Calculations on Co$_3$Au (111) in Pm$\bar{3}$m (8.4 Å thin film) with PBEsol yield a net magnetic moment μ of 1.32 Bohr magnetons per atom.